* orthorhombic Sc6S2OSe6 in Imm2, (001)-plane biaxial strain: -1.2%: DFT-PBEsol atomic volume 29.3 Å³/atom
* rhombohedral InGa6P4As3 in R3m: DFT-PBEsol effective mass of electrons 0.06 m0
* orthorhombic ordered Al0.625Ga0.375As in Pmm2: DFT (r2SCAN) atomic volume 22.8 Å³/atom
* TiVO4 in I41md, +2% uniaxial strain along [100], other dimensions held: DFT (r2SCAN) (remark: doubtful: the reference from which the result counts may be unsound) E_strained − E_unstrained 4.093 meV/atom
* orthorhombic CdNi5 in Cmmm: hybrid DFT (HSE06) density of electronic states g(E) within roughly 0.2 eV on either side of the Fermi level 0.349 states/eV per atom, electron spin polarization in an energy window around EF -33.29 %, largest local spin magnetic moment μ_spin 0.935 μ_B
* C7H9NO2Se in P1, on the lattice of C7H9NO2S: TASK calculated lowest direct bandgap 4.860 eV
* trigonal NaLiAgF6 in P-31c: SevenNet-l3i5 (machine-learned potential) compression modulus 28 GPa
* tetragonal CuSO4 (cupric sulfate) in I-4, keeping the AgSO4 lattice: AM05 (remark: doubtful: the cells may be in different spin or electronic states, so their differences needn't come from the stated change) magnetic moment 0.17 μ_B/atom
* Cs2SnCl6 in I4/mmm, started as P4/mnc: DFT (r2SCAN) relative energy vs. the Fm-3m polymorph 0.01 meV/atom
* B2 IrAl in Pm-3m, +3% uniaxial strain along [110]: DFT (r2SCAN) atomic volume 13.6 Å³/atom
* rhombohedral Fe5Co2Pt in R3m: MACE-MPA-0 (machine-learned potential) Voigt–Reuss–Hill shear modulus 72.51 GPa, Young's modulus (Voigt–Reuss–Hill average) 193.5 GPa, elastic tensor component C11 329.9 GPa, elastic tensor component C12 147.5 GPa, elastic tensor component C13 108.7 GPa, elastic tensor component C33 365.1 GPa
* cubic ZnRhTe in F-43m: PET-OMAD-S (machine-learned potential) atomic volume 19.0 Å³/atom
* trigonal Pb7SiC4 in P3m1, 4 GPa: hybrid DFT (HSE06) calculated band gap Eg 0.00 eV
* monoclinic PbHgTe2 in C2/m, R-3m site ordering: OFR2 (remark: doubtful: it includes the strain energy of another functional's geometry) ΔE relative to the C2/m configuration 2.472 meV/atom
* monoclinic HfZr2O in C2, 3 GPa: DFT (r2SCAN) unit cell dimension a 5.561 angstrom, lattice constant b 9.705 angstrom, c 5.130 angstrom, density 9.045 g/cm^3, average nearest-neighbour interatomic distance 2.238 angstrom, smallest first-neighbour distance of zirconium 2.252 angstrom
* tetragonal CuInGeS4 in I-4: DFT-PBEsol compression modulus 41 GPa
* hexagonal molybdenum(IV) telluride, +4.5% shear, axes [1-100] and [0001]: vdW-DF2 E_strained − E_unstrained 1.016 meV/atom, shear stress τ 0.206 GPa
* tetragonal CuAgB2Se4 in I-4, (001)-plane biaxial strain: +1%: hybrid DFT (HSE06) calculated lowest direct bandgap 2.623 eV, E_strained − E_unstrained 1.117 meV/atom, mean in-plane stress σ∥ (positive = tensile) 1.000 GPa
* HfO2 in Pmn21: MVS calculated band gap Eg 4.58 eV; vs expt.: HfO2 (monoclinic, P21/c): band gap = 5.7 eV
* trigonal ordered Hf0.5Zr0.5RuN2 in P3m1: rev-vdW-DF2 density of electronic states g(E) within roughly 0.2 eV on either side of the Fermi level 0.398 states/eV per atom
* tetragonal InSe (indium(II) selenide) in I4/mmm: MS0 atomic volume 25.0 Å³/atom
* ThCuSbO in P4/nmm: MACE-MPA-0 (machine-learned potential) compression modulus 104 GPa
* trigonal BaRhPO6 in P-31c: MACE-MPA-0 (machine-learned potential) frequency of the lowest Γ-point optical mode (negative values denote imaginary frequencies) 56.84 cm-1
* PbTeO3 in P21/c: DFT (r2SCAN) hole effective mass (harmonic mean over directions) 1.423 m0